## orthorhombic RuCo4Ni (Amm2, orthorhombic), (110)-oriented surface, 4.3 Å film
PBEsol results
workfunction: 4.7 eV